Computed values

When NiPt2Si6 (space group No. 71) is calculated with LDA+SOC, the density of electronic states g(E) within roughly 0.2 eV on either side of the Fermi level is 0.270 states/eV per atom. When AlNiCoMn (space group No. 99) (+0.75% shear strain between [110] and [001]) is calculated with PBEsol, the density of electronic states g(E) within roughly 0.2 eV on either side of the Fermi level is 0.510 states/eV per atom, the spin polarization P close to the Fermi level is 35.01 %, the highest spin magnetic moment among all atomic sites is 3.027 Bohr magnetons, the strain energy per atom is 0.260 meV atom⁻¹ and the shear stress is 1.021 GPa. When V2S5 (space group Cmmm) (at 1.5 GPa) is calculated with revPBE, the density of electronic states g(E) within roughly 0.2 eV on either side of the Fermi level is 0.510 states/eV per atom, the spin polarization P close to the Fermi level is 14.95 % and the highest spin magnetic moment among all atomic sites is 0.618 Bohr magnetons. We ran PBEsol on ScAuGa (space group P63mc) (+1.6% biaxial strain in the (0001) plane, other dimensions held) and found that its density of electronic states g(E) within roughly 0.2 eV on either side of the Fermi level is 0.716 states/eV per atom.